| crystal | case | functional | remark | ¹⁷O quadrupolar coupling constant C_Q [MHz] |
|---|---|---|---|---|
| amorphous InGaZnO4 of low density (5.24 g/cm³) | O atom (bonded to 1 In and 2 Zn at 1.91 to 2.11 Å), defect-free, quenched sample 3 | HSE06 on r²SCAN geometries | such values missed their lab check; a learned potential made the glass | 1.99 |